DFT results

Crystal, Symmetry, System, Theory, Remark, Result
cubic Laves phase Al2La, -, "orientation-averaged, single crystal, diffuse surface scattering (p = 0)", r2SCAN + a Boltzmann size-effect model, not checked against measurements; its bulk resistivity comes from a calculation that missed its lab check, "line resistivity at 295 K (5 nm CD, aspect ratio 1) 84.5 uOhm cm; line resistivity at 295 K (10 nm CD, aspect ratio 1) 67.5 uOhm cm; line resistivity at 295 K (20 nm CD, aspect ratio 1) 59.1 uOhm cm; line resistivity at 295 K (50 nm CD, aspect ratio 1) 54.4 uOhm cm"
InGaZnO4 quenched into the amorphous state at 3 K ps⁻¹, -, "O atom (bonded to 2 In and 1 Zn; 3.06 Å from the defect) at an O vacancy (charge +2; the missing O was bonded to 1 In, 1 Ga and 1 Zn; nearest metals Ga at 2.2 Å, In at 2.3 Å, Zn at 2.3 Å, Zn at 2.7 Å and Zn at 3.2 Å)", r2SCAN, such values missed their lab check; a learned potential made the glass, ¹⁷O QCC (C_Q) 4.65 MHz; quadrupole asymmetry parameter η 0.29
amorphous InGaZnO_x (In/Ga/Zn molar ratio 4/1/1), -, "Zn atom (bonded to 5 O; to 4 O without the defect; 2.72 Å from the defect) at interstitial H (charge +1; as a hydroxyl; nearest metals Ga at 2.5 Å, In at 2.5 Å, In at 2.5 Å, Zn at 2.7 Å and In at 3.3 Å)", HSE06 on r2SCAN geometries, "such values missed their lab check; a learned potential made the glass; the sign means little, as η is near 1", ⁶⁷Zn NMR quadrupolar coupling parameter C_Q 25.2 MHz
MoF6 adsorbate on the clean (110) surface of molybdenum, -, "non-dissociative adsorption, θ = 0.89 nm⁻²", r2SCAN+rVV10, "this method missed its lab check; at best metastable, as a reacted form is lower in r2SCAN+rVV10", adsorption energy E_ads (negative = exothermic) -3.43 eV
"freestanding (111)-oriented HfO2 thin film 5 cation layers thick, cut from the ferroelectric orthorhombic Pca2_1 phase", -, "polar c axis, F⁻ adsorption on the positive face and H⁺ adsorption on the negative face, 1 of each per 45 Å² surface cell", LDA on r2SCAN+rVV10 geometries, not checked against measurements, "specific surface energy (mean of both faces, relative to the crystal and free HF at 0 K) 1.10 J/m2; energy above the monoclinic bulk (space group P21/c), with HF referenced to the free molecule at 0 K 358.2 meV per cation; energy of the parent bulk crystal relative to the bulk monoclinic (P21/c) phase 48.6 meV per cation; HF uptake energy of the bare film, normalised to the number of charge pairs placed on its faces (negative if favourable) -3.165 eV"
Hf–N bond cleavage in Hf(OH)3-NHHf(OH)3 (a cluster model of an oxidized hafnium nitride surface) by HCl in aqueous solution, -, "pathway with the new ligand coordinating to the metal first, 3 additional explicit waters, preformed etchant complex at 1 mol/L", LC-ωPBE-D3(BJ)/SMD//B3LYP-D4, "this method missed its lab check; the change with temperature is unreliable; the metal has fewer neighbors than in many solids, so may react far more easily than its film; the metal may hold too few waters; ωB97M-V's barriers on metals are below measured ones; forms with a further bridge, which can be much lower, were left out", lg(k/s⁻¹) per bond from Eyring theory at 80 °C and c(preassociated etchant) = 1 mol/L 3.0
isolated neutral As–Sb diatomic system, -, "lowest-lying state found, taken as positive with the positive pole at Sb", scalar-relativistic r2SCAN, -, dipole moment at R = 0.7 Å -1.68 D; dipole moment at R = 0.8 Å -1.06 D; dipole moment at R = 0.9 Å -0.27 D; dipole moment at R = 1 Å 0.21 D; dipole moment at R = 1.1 Å 0.41 D; dipole moment at R = 1.2 Å 0.48 D
Cu2O(100) with 5.6 bridging OH per nm² (a model of copper's native oxide), -, "reaction O-H* + HfCpCl3 → O-Hf(C5H5)Cl2* + HCl (HfCpCl3 = trichloro(cyclopentadienyl)hafnium), 1.43 nm² cell, gas at 10 Pa", transition-state theory on HSE06-D3(BJ)//r2SCAN+rVV10, r2SCAN+rVV10 missed its lab check on sticking probabilities; includes a rearrangement of the surface, "E_a(from adsorbed state, 250 °C) in the Arrhenius rate law 0.61 eV; log10 of the rate constant from the adsorbed state in s⁻¹ at 250 °C 6.7"
gaseous Zn(SMe)⁻, -, "singlet, anion of: (methanethiolato)zinc", ωB97X-D3(BJ), -, R_Zn–S 2.524 angstrom
Si, -, "(F_i + v_Si) complex, charge -1, spin 1, about C3v symmetry, nucleus: Si with 4 Si at 2.35 to 2.36 Å, 3.89 Å from the atom with the most spin, mean of 3 alike", HSE06, the isotropic part lacks core polarization, smallest-magnitude principal value of the ²⁹Si hyperfine tensor -10.6 MHz; ²⁹Si principal hyperfine coupling constant (intermediate in magnitude) -11.0 MHz; largest-magnitude principal value of the ²⁹Si hyperfine tensor -15.5 MHz
gas-phase dissociative ionization e⁻ + GaMe2(OSiH3) → GaMe2 + SiH3O⁺ (rearranged) + 2 e⁻, -, -, B2GP-PLYP-D3(BJ)//ωB97X-D3(BJ), not checked against measurements, "E_th (thermochemical, 0 K) 11.13 eV"
non-crystalline Al3O3N, -, "one Ar atom, at rest in the lowest-energy site of one cell, centered 2.14 Å from the nearest atom of the pristine glass, shortest contact Ar–O 2.50 Å", r2SCAN+rVV10, a learned potential made the glass, Bader atomic charge Q(Ar) -0.06 e; maximum atomic displacement of the glass 0.51 angstrom; energy cost of deforming the glass 0.65 eV
InP, "F-43m, #216", under [100] uniaxial compressive stress, PBEsol, -, true stress in compression at 24% strain 5.73 GPa; true stress in compression at 26% strain 5.55 GPa
Mo at the (20-21)[1-210] symmetric tilt grain boundary in hcp Ru, -, "substituting for Ru, 4.18 solute atoms per nm²", r2SCAN + Landauer transport, this method missed its lab check on pure metals' clean boundaries; may not be converged, segregation-induced change in GB specific resistance 0.098 fΩ m²; AR 0.565 fΩ m²; electron reflection coefficient R (mean) 45.9 %; conductance per area from the Landauer formula 0.8125 ×10¹⁵ S/m²
methyl-functionalized amorphous SiO2 (model of SiOCH) with 2.8 Si-CH3/nm² and 1.4 OH/nm², -, "reaction [C5H7O2]* + MoO2Cl2 → Cl* + [C5H7O2]MoO2Cl* at a full inhibitor layer of acetylacetone (enol) (bound by Hacac + OH* → C5H7O2* + H2O; 0.7 per nm²), surface cell area 1.45 nm², p = 10 Pa", transition-state theory on r2SCAN+rVV10, "not checked against measurements; from a constrained structure, not a true saddle; one patch of a glass that a learned potential made; the slab may have a lower form; with estimated vibrations", log10(ν / s⁻¹) of the reaction out of the adsorbed state at 400 °C 12.4; log10 of the rate constant from the adsorbed state in s⁻¹ at 400 °C -3.0
Ca2Pd3Sb4, "I4/mmm, #139", cell and coordinates from the r²SCAN meta-GGA, r2SCAN with spin–orbit coupling + Boltzmann transport with a constant relaxation time, the same calculation in r2SCAN missed its lab check on Hall coefficients for a constant mean free path; a component's sign depends on the scattering that is assumed; may not be converged; so anisotropic that a polycrystal's value can lie far from the mean, "ordinary Hall coefficient for B ∥ a and ω_cτ ≪ 1 at 295 K (R_H < 0 for electrons) 0.933 ×10⁻¹⁰ m³/C; low-field ordinary R_H (295 K, H ∥ c) -3.18 ×10⁻¹⁰ m³/C; direction-averaged ordinary low-field Hall coefficient R_H at 295 K (negative for electrons) -0.438 ×10⁻¹⁰ m³/C"
polar Pca2₁ ZrO2 containing Gd on 6.25% of cation sites together with compensating O-site vacancies on 1.56% of O sites, -, "polar-phase (111) in-plane lattice, ε_∥ = -1%, this phase in its lowest-energy epitaxial orientation, single quasirandom Zr30Gd2O63 supercell", LDA, not checked against measurements, total energy relative to the ferroelectric orthorhombic (Pca2_1) film -0.6 meV per formula unit
gaseous P(CF3)3, -, name: tris(trifluoromethyl)phosphine, binary-encounter-Bethe (BEB) theory on Hartree-Fock orbitals with an ωB97M-V threshold, not checked against measurements, electron-impact total ionization cross section (TICS) at 12 eV 0.0428 Å²; electron-impact total ionization cross section (TICS) at 15 eV 0.346 Å²; electron-impact total ionization cross section (TICS) at 20 eV 1.24 Å²; electron-impact total ionization cross section (TICS) at 30 eV 5.17 Å²; electron-impact total ionization cross section (TICS) at 50 eV 10.4 Å²; electron-impact total ionization cross section (TICS) at 70 eV 12.9 Å²
CuAl, "C2/m, #12", "Cl_i center, beta = 125°", RPBE + defect scattering theory, not checked against measurements; a host atom left its site as it relaxed, orientationally averaged specific residual resistivity (dilute limit) 19.7 μΩ cm per at.%
bare C54-TiSi2(001), -, "reaction Ru(tmm)(CO)3 → Ru(CO)3* + tmm* (Ru(tmm)(CO)3 = tricarbonyl(trimethylenemethane)ruthenium) at a full inhibitor layer of butanethiol (bound by BuSH → C4H9S* + H*; 5.1 per nm²), less one molecule per cell,, 1.57 nm² cell, gas at 10 Pa", transition-state theory on r2SCAN+rVV10, "not checked against measurements; from a constrained structure, not a true saddle; the slab has a lower form; with estimated vibrations", log10(ν / s⁻¹) of the reaction out of the adsorbed state at 250 °C 11.4; log10 of the rate constant from the adsorbed state in s⁻¹ at 250 °C -25.4
wurtzite GaN, P63mc, "Ce on Ga's site, in the growth that favours it most, with chemical potentials relative to the elements of -2.37 eV for Ce and -0.27 eV for Ga", r2SCAN with HSE06 band edges, not checked against measurements, "formation energy (charge +1, Fermi level at VBM) 0.12 eV; formation energy (charge 0, Fermi level at VBM) 2.41 eV; formation energy (charge -1, Fermi level at VBM) 6.47 eV; formation energy with the Fermi level at midgap 1.73 eV"
"P42/nmc tetragonal HfO2, Al on 6.25% of cation sites, compensating O vacancies on 1.56% of O sites", -, "polar-phase (111) in-plane lattice, ε_∥ = -3%, this phase in its lowest-energy epitaxial orientation, single quasirandom Hf30Al2O63 supercell", r2SCAN, "the same calculation in r2SCAN+rVV10 missed its lab check; the tetragonal cell is distorted, and is tetragonal only on average", "mean static dielectric constant at fixed strain 20.4; out-of-plane static dielectric constant (constant strain, fourfold axis ~55° from the surface normal) 19.1; smallest principal value of ε_r^S (static) 16.9; intermediate principal static dielectric constant at constant strain 19.3; largest principal static dielectric constant at fixed strain 24.9"
gas-phase reaction Al(CH3CH(CH2)CH3)2(EtCp) → Al(cyclo[C(CH2)CHCHCHCH])(CH3CH(CH2)CH3)2 + CH3, -, -, ωB97M(2)//PBE0-D3(BJ), not checked against measurements, molar reaction enthalpy at 298 K 326.9 kJ mol⁻¹
gas-phase reaction ZrCl4(C2H4)⁻ → ZrCl3(C2H4)⁻ + Cl, -, -, ωB97M-V//ωB97X-D3(BJ), not checked against measurements, E_diss at 0 K 3.57 eV
reaction [WO2(OH)2(H2O)2] + C6H6O ⇌ [WO2(C6H5O)(OH)(H2O)2] + H2O in aqueous solution, -, "ligand, in any protonation state: phenolate", ωB97M-V/SMD//B3LYP-D4 with 12 explicit outer waters, "not checked against measurements, and ωB97M-V/SMD's mean absolute error on binding constants is 1.8 log units", logarithmic equilibrium constant log K at 25 °C 1.5; standard reaction Gibbs energy at 25 °C -8.5 kJ mol⁻¹
"GeF3-H + H2O2 reaction (Ge–H oxidation, aqueous)", -, "3 extra explicit H2O, [etchant] = 1 M, multistep oxidation pathway", LC-ωPBE-D3(BJ)/SMD//B3LYP-D4, this method missed its lab check; the change with temperature is unreliable; ωB97M-V's barriers for Ge and SiGe are far above those from measured etch rates, common logarithm of the transition-state theory (TST) rate per bond per second in 1 molar etchant at 80 °C -8.8
monoclinic ZrO2, P21/c, "Si on Zr's site next to interstitial H, charge -1, C1 symmetry, atom: the defect's Si, with 1 H, 3 O and 1 Zr as neighbours", r2SCAN, -, largest wavenumber from the one-atom partial Hessian (rest of the lattice frozen) 698 1/cm; middle principal Einstein frequency of the atom with the rest of the lattice held fixed 640 1/cm; Einstein wavenumber along the softest principal axis (all other atoms fixed) 575 1/cm
amorphous TiO2 surface bearing 4.1 OH groups per nm², -, "reaction Ru(tmm)(CO)3 → Ru(tmm)(CO)2* + CO (Ru(tmm)(CO)3 = tricarbonyl(trimethylenemethane)ruthenium) at a full inhibitor layer of butylphosphonic acid (bound by BuPO3H2 + OH* → PC4H10O3* + H2O; 3.4 per nm²), surface cell area 1.46 nm², p = 10 Pa", transition-state theory on ωB97M-V//r2SCAN+rVV10, not checked against measurements; one patch of a glass that a learned potential made; with estimated vibrations, "log10 of the net rate per site in s⁻¹ at 150 °C, ignoring competing reactions -19.7; log10 of the net rate per site in s⁻¹ at 250 °C, ignoring competing reactions -16.1; log10 of the net rate per site in s⁻¹ at 350 °C, ignoring competing reactions -13.7"
Sc-doped wurtzite GaN with Sc on 25% of cation sites, -, "(0001) layer under equibiaxial strain of -1%, one Ga36Sc12N48 special quasi-random cell, domain-wall-free polarity inversion through the h-BN-like layered structure", PBEsol, not checked against measurements, "energy barrier for polarization reversal 420.7 meV per formula unit; energy of the polarization-reversed state with respect to the starting state, for a fixed dopant arrangement 1.5 meV per formula unit"
isolated neutral Br–Pt diatomic system, -, "lowest-energy state found, zero impact parameter, as a function of c.m. collision energy", scalar-relativistic r2SCAN, not checked against measurements, minimum internuclear distance at a collision energy of 300 eV 0.935 angstrom; minimum internuclear distance at a collision energy of 1000 eV 0.693 angstrom; minimum internuclear distance at a collision energy of 3000 eV 0.511 angstrom
adsorbate-free Pt(111) surface, -, "ordered monolayer of the thiol C12H10S (R-SH → RS* + ½ H2, R = biphenyl-4-yl), 5 molecules per square nanometre, with 2 in the computational cell", optB88-vdW on rev-vdW-DF2 geometries, this kind of calculation missed its lab check; such changes were mostly too negative; noisy by about 0.05 eV, work function change upon coating -2.55 eV
B-doped silica glass with B/Si = 4/15 (simulated as Si30B8O72), -, "reaction B-O + HF → B-F + H-O of one molecule with one B-O bond, attack on B bonded to 3 O, cleaving one 1.38 Å bond to O that bridges 2 B at 130°, site chosen for low product energy", transition-state theory on r2SCAN+rVV10, not checked against measurements; the glass is a bond-switching model; no tunnelling or back reaction, "log₁₀ A (pre-exponential factor A in s⁻¹, with zero-point correction, 900 °C) 12.7"